DFT-r2SCAN predicts that largely disordered Ca3Zn/a-HfSiO4 (remark: a learned potential made the glass; this method failed its lab check) has an effective work function of 3.550 eV.
DFT-r2SCAN gives largely disordered Hf3Os on amorphous HfO2 with 2 O/nm² between them (remark: a learned potential made the glass; this method failed its lab check) an effective work function of 3.550 eV.
DFT-r2SCAN predicts that Al3Zr/a-SiO2 (remark: a learned potential made the glass) has an effective work function of 4.022 eV, a workfunction of the detached gate metal of 4.108 eV and an unrelaxed work of separation of 0.817 J m⁻².
DFT-r2SCAN predicts that PbTa/a-Al2O3 (remark: a learned potential made the glass; this method failed a lab check: effective work function on HfO₂) has an effective work function of 4.323 eV.
DFT-r2SCAN gives crystalline W/a-HfSiO4, with 2 interfacial O atoms per nm² (remark: a learned potential made the glass; this method failed its lab check) an effective work function of 4.369 eV.
DFT-r2SCAN predicts that crystalline MoNbC2/a-Al2O3, with 4.5 interfacial O atoms per nm² (remark: a learned potential made the glass; this method failed its lab check) has an effective work function of 4.621 eV.
DFT-r2SCAN gives crystalline W3HfN4/a-Al2O3, with 2 interfacial O atoms per nm² (remark: a learned potential made the glass; this method failed its lab check) an effective work function of 5.737 eV.